Compound; Symmetry; Case; Functional; Remark; Result
bare Ru(10-10) substrate; -; ordered monolayer of the phosphonic acid C12H27O3P (R-PO(OH)2 → RPO3H* + ½ H2, R = dodecyl); rev-vdW-DF2; this kind of calculation missed its lab check; packing density with the lowest energy per molecule (out of 3.49 and 4.36) 4.36 molecules/nm²
HfSiO4; I41/amd; Ti on Hf's site next to interstitial H, in its lowest form at each charge; HSE06 hybrid DFT; "the supercell may bias an open shell's anisotropy; not checked against measurements"; "slope of the formation energy with tensile biaxial strain in the (001) plane (charge 0) -13 meV/%; slope of the formation energy with tensile strain under uniaxial stress along [100] (charge 0, minimum over orientations) -31 meV/%; slope of the formation energy with tensile strain under uniaxial stress along [100] (charge 0, maximum over orientations) 18 meV/%"
SrZrO3-based perovskite alloy with 1 Ga on the Zr sublattice and 1 F on the O sublattice per 8 formula units; -; most stable configuration found, fully relaxed, P1 symmetry, pseudocubic a ≤ b ≤ c; PBEsol on r2SCAN+rVV10 geometries; not checked against measurements; "mean Born effective charge of F along a -1.35 e; mean Born effective charge of F along b -1.26 e; mean Born effective charge of F along c -2.28 e"
α-Al2O3; No. 167; defect pair of the hydrogen interstitial and a substitutional lanthanum impurity at the aluminum site (H_i–La_Al), charge 0, spin 1/2, about C1 symmetry, nucleus: O with 4 Al at 1.88 to 2.02 Å and 1 H at 2.00 Å, 2.0 Å from the atom with the most spin; DD-PBE0 on HSE06 geometries; this charge is never the stable one; "isotropic ¹⁷O hyperfine coupling a -46.9 MHz; axial ¹⁷O hyperfine coupling b (A∥ = a + 2b) -10.2 MHz; quadrupole coupling eQVzz/h of ¹⁷O 2.17 MHz; net spin on the atom (in its Voronoi cell) 0.056 electrons"